First-principles data

Calculations on As on Ga's site with added H near the interface of Al2O3 on cation-terminated In0.5Ga0.5As(001) (3.1 Å into the In0.5Ga0.5As from interface 1, the upper cation-terminated (001) face of In0.5Ga0.5As against Al2O3) with HSE (remark: one site in one model; one charge is only metastable; the passivant doesn't stay bonded at the defect; its depth differs with its charge; this method missed its lab check) yield a (+1/0) charge transition level above the VBM of In₀.₅Ga₀.₅As of 0.87 eV and a (+1/-1) charge transition level above the VBM of In₀.₅Ga₀.₅As of 0.80 eV.